At the r2SCAN+rVV10 level, N at an interstitial site in Sc$_{3}$SbTe$_{3}$ (#214) shows a binding energy of a single interstitial N atom of -0.12 eV, an effective volume of one added nitrogen atom of 18.8 Å^3 and a total magnetic moment of the cell with one extra N atom relative to the pristine cell of 0.00 Bohr magnetons.
According to r2SCAN, N at an interstitial site in Ga$_{2}$Ag$_{9}$Sr (#141) has a binding energy of a single interstitial N atom of -0.90 eV, an effective volume of one added nitrogen atom of 4.7 Å^3 and a total magnetic moment of the cell with one extra N atom relative to the pristine cell of 0.00 Bohr magnetons.
At the r2SCAN level, N at an interstitial site in RuNiS$_{4}$ (#14) shows a binding energy of a single interstitial N atom of -3.46 eV, an effective volume of one added nitrogen atom of 9.3 Å^3 and a total magnetic moment of the cell with one extra N atom relative to the pristine cell of 1 Bohr magnetons.
At the r2SCAN level, N at an interstitial site in Ga$_{6}$Ba$_{5}$O$_{14}$ (#36) (remark: with one O atom pushed out of its site) shows a binding energy of a single interstitial N atom of -2.60 eV and an effective volume of one added nitrogen atom of 9.0 Å^3.
At the r2SCAN level, interstitial N in Ti2NbSn (Cmcm) shows a binding energy of a single interstitial N atom of 3.34 eV, an effective volume of one added nitrogen atom of 5.2 Å^3 and a total magnetic moment of the cell with one extra N atom relative to the pristine cell of 0.00 Bohr magnetons.
At the r2SCAN+rVV10 level, interstitial N in Ag2CuSbTe4 (I-42m) shows a binding energy of a single interstitial N atom of -2.23 eV, an effective volume of one added nitrogen atom of -2.9 Å^3 and a total magnetic moment of the cell with one extra N atom relative to the pristine cell of 0.00 Bohr magnetons.
According to r2SCAN, N at an interstitial site in V$_{3}$SiC$_{2}$ (#194) has a binding energy of a single interstitial N atom of 1.01 eV, an effective volume of one added nitrogen atom of 5.4 Å^3 and a total magnetic moment of the cell with one extra N atom relative to the pristine cell of 0.00 Bohr magnetons.
At the r2SCAN level, N at an interstitial site in RuNdGe (#129) (remark: 4f moments left out) shows a binding energy of a single interstitial N atom of 0.87 eV, an effective volume of one added nitrogen atom of 10.9 Å^3 and a total magnetic moment of the cell with one extra N atom relative to the pristine cell of 0.00 Bohr magnetons.
According to r2SCAN, N at an interstitial site in Zr$_{2}$Si (#140) has a binding energy of a single interstitial N atom of 1.70 eV, an effective volume of one added nitrogen atom of 9.4 Å^3 and a total magnetic moment of the cell with one extra N atom relative to the pristine cell of 0.00 Bohr magnetons.
At the PBEsol level, interstitial N in BaNb7O9 (P4/mmm) shows a binding energy of a single interstitial N atom of 1.17 eV, an effective volume of one added nitrogen atom of 4.4 Å^3 and a total magnetic moment of the cell with one extra N atom relative to the pristine cell of 0.00 Bohr magnetons.
At the LDA level, N at an interstitial site in Zr$_{2}$Hf$_{2}$O (#123) shows a binding energy of a single interstitial N atom of 4.02 eV, an effective volume of one added nitrogen atom of 2.1 Å^3 and a total magnetic moment of the cell with one extra N atom relative to the pristine cell of 0.00 Bohr magnetons.
At the r2SCAN level, interstitial N in Ti3NbC2 (R-3m) shows a binding energy of a single interstitial N atom of 4.43 eV, an effective volume of one added nitrogen atom of 1.6 Å^3 and a total magnetic moment of the cell with one extra N atom relative to the pristine cell of 0.00 Bohr magnetons.